Calculated properties

When Al_Zn (site 1 of 4) in Cd4Zn4S7Te (Pm, no. 6) (1 in every 8 substituted) is calculated with HSE06 hybrid DFT (remark: doubtful: it includes the strain energy of another functional's geometry), the substitution energy is 0.83 eV.

We ran DFT (PBEsol) on the (101) surface of CaCo2Sn2 (I4/mmm) (11.7 Å film) and found that its surface energy is 1.30 J/m2.

When Sc3Ru3ZnGa8 (R3m, no. 160) (dopants close together) is calculated with r2SCAN+SOC (remark: doubtful: it includes the strain energy of another functional's geometry), the interaction energy of the pair (negative for attraction) is 0.058 eV.

When S substituting for C in V2GaC (P63/mmc) (1 in 8) is calculated with r2SCAN+SOC (remark: doubtful: it includes the strain energy of another functional's geometry), the substitution energy is 1.47 eV.